Calculations on tetragonal zirconium trialuminide (ZrAl₃) (I4/mmm) (D0₂₃ type, tensile loading in the [110] direction under uniaxial stress) with r²SCAN yield a transverse strain perpendicular to the loading direction and to [001] at 15% tensile strain of -1.3 %, a transverse strain perpendicular to the loading direction and to [001] at 17.5% tensile strain of -1.4 % and a transverse strain perpendicular to the loading direction and to [001] at 20% tensile strain of -1.5 %.
Calculations on cubic gallium mononitride (GaN) (F4̄3m) (stretched along [110], otherwise unconstrained) with r²SCAN yield a transverse strain ε_[001] under an applied tensile strain of 1% of -0.6 %, a transverse strain ε_[001] under an applied tensile strain of 2.5% of -1.5 %, a transverse strain ε_[001] under an applied tensile strain of 5% of -3.1 %, a transverse strain ε_[001] under an applied tensile strain of 7.5% of -4.7 %, a transverse strain ε_[001] under an applied tensile strain of 10% of -6.5 % and a transverse strain ε_[001] under an applied tensile strain of 12.5% of -8.2 %.
Calculations on an ordered alloy with Mn on 1 of 16 Mo sites in molybdenum (Mo) (Im3̄m) (neutral Mo₁₅Mn supercell, space group Pm-3m, uniaxial tension along [100], transverse stresses relaxed) with r²SCAN yield a transverse strain ε_[010] under an applied tensile strain of 13.4% of -3.7 %, a transverse strain ε_[010] under an applied tensile strain of 15% of -4.3 % and a transverse strain ε_[010] under an applied tensile strain of 17.5% of -5.3 %.
With r²SCAN, we obtain for an ordered alloy with Au on 1 of 16 W sites in wolfram (W) (Im3̄m) (neutral W₁₅Au supercell, space group Pm-3m, uniaxial tension along [100], transverse stresses relaxed) a transverse strain ε_[010] under an applied tensile strain of 15% of -5.1 %, a transverse strain ε_[010] under an applied tensile strain of 16.3% of -5.6 %, a transverse strain ε_[010] under an applied tensile strain of 17.5% of -6.0 %, a transverse strain ε_[010] under an applied tensile strain of 18.1% of -6.3 %, a transverse strain ε_[010] under an applied tensile strain of 18.8% of -6.7 % and a transverse strain ε_[010] under an applied tensile strain of 20% of -7.3 %.
With r²SCAN, we obtain for hexagonal cadmium(II) selenide (CdSe) (P6₃mc) (wurtzite, uniaxial tension along [101̄0], all other stress components relaxed) a transverse strain perpendicular to the loading direction and to [1̄21̄0] at 1% tensile strain of -0.2 %, a transverse strain perpendicular to the loading direction and to [1̄21̄0] at 2.5% tensile strain of -0.6 %, a transverse strain perpendicular to the loading direction and to [1̄21̄0] at 5% tensile strain of -1.4 %, a transverse strain perpendicular to the loading direction and to [1̄21̄0] at 7.5% tensile strain of -2.2 %, a transverse strain perpendicular to the loading direction and to [1̄21̄0] at 10% tensile strain of -3.1 % and a transverse strain perpendicular to the loading direction and to [1̄21̄0] at 12.5% tensile strain of -4.1 %.
Calculations on an ordered alloy with Zr on 1 of 16 Ru sites in elemental ruthenium (Ru) (P6₃/mmc) (Ru₁₅Zr (P6̄m2), uncharged cell, stretched in the [0001] direction with all other strains free to relax) with r²SCAN (remark: run without spin, though a magnetic state lies lower at the highest stress) yield a transverse strain ε_[21̄1̄0] under an applied tensile strain of 11.2% of -2.2 %, a transverse strain ε_[21̄1̄0] under an applied tensile strain of 12.5% of -2.4 % and a transverse strain ε_[21̄1̄0] under an applied tensile strain of 15% of -2.8 %.
With GGA-PBEsol, we obtain for hexagonal cobalt metal (Co) (P6₃/mmc) (stretched along [21̄1̄0], otherwise unconstrained) a transverse strain ε_[0001] under an applied tensile strain of 1% of -0.2 %, a transverse strain ε_[0001] under an applied tensile strain of 2.5% of -0.4 %, a transverse strain ε_[0001] under an applied tensile strain of 5% of -0.8 %, a transverse strain ε_[0001] under an applied tensile strain of 6.2% of -1.1 %, a transverse strain ε_[0001] under an applied tensile strain of 7.5% of -1.3 % and a transverse strain ε_[0001] under an applied tensile strain of 8.1% of -1.5 %.
Calculations on cubic columbium carbide (NbC) (Fm3̄m) (stretched along [100], otherwise unconstrained) with r²SCAN yield a transverse strain perpendicular to the loading direction and to [010] at 1% tensile strain of -0.2 %, a transverse strain perpendicular to the loading direction and to [010] at 2.5% tensile strain of -0.4 % and a transverse strain perpendicular to the loading direction and to [010] at 5% tensile strain of -0.7 %.